Formula  Symmetry  Functional  Remark  Enthalpy of mixing ΔH_mix from the R3m end members CaPdAlGe and CaAuAlGe [meV per atom]
Al4AuPd3Ca4Ge4  No. 160  DFT-PBEsol  doubtful  -8.539